{"compound": "6-MnP4", "space_group": "P-1", "method": "r2SCAN + spin-orbit coupling", "r2SCAN gap with SOC [eV]": 0.68, "experiment": "band gap = 0.54 eV (triclinic 6-layer (6L), single crystal, 300 to 420 K, thermal gap, twice the resistivity activation energy, resistivity vs temperature)"}
{"compound": "SnInS2", "space_group": "P-1, triclinic", "method": "r2SCAN+rVV10", "average Bader volume per In atom [Å³]": 21.2, "average Bader volume per Sn atom [Å³]": 24.7, "average Bader volume per S atom [Å³]": 27.8}
{"compound": "AgCu2Ca5", "space_group": "I4/mcm, tetragonal", "method": "r2SCAN", "spectral width of the hyperbolic regime [eV]": 0.00, "mean imaginary part of the interband dielectric function from 800 to 2500 nm": 38}
{"compound": "Fr3AgF4", "space_group": "Immm", "method": "r2SCAN", "formation energy [eV per atom]": -2.35}